Calculated properties

Within revPBE, VAgK₂S₄ (Fddd) is found to have a mean electron effective mass of 3.16 m_e.

Within AM05, In2AlN3 (P3m1) (+2% biaxial strain in the (0001) plane) is found to have a mean electron effective mass of 0.07 m_e.

Within PBE+D4, BiNaO₂ (C2/c) ([001] axis strained uniaxially by +1.5%) is found to have a mean electron effective mass of 0.37 m_e.

Within AM05, GaSc₄YN₆ (Cm) is found to have a mean electron effective mass of 0.24 m_e.

Within PBE, a two-dimensional crystal of SnGeO₂ is found to have a mean electron effective mass of 0.98 m_e.

Within optB86b-vdW, SnCd₂MgO₄ (Amm2) is found to have a mean electron effective mass of 0.35 m_e.

Within r2SCAN+rVV10, PbSiP2 (R3m) is found to have a mean electron effective mass of 0.33 m_e.

Ca2SbTaO6 (I4/m) was studied in PBE, where its mean electron effective mass equals 0.57 m_e.

Zr₂SrBaO₆ (P4/mmm) was studied in PBE, where its mean electron effective mass equals 0.46 m_e.

Zr₃SrBa₂O₉ (Cmmm) was studied in r²SCAN, where its mean electron effective mass equals 0.52 m_e.

Within PBEsol, BiLiO₂ (R3̄m) is found to have a mean electron effective mass of 0.37 m_e.

Within r²SCAN, TiZrCa₂O₆ (I4/m) (remark: doubtful) is found to have a mean electron effective mass of 1.02 m_e.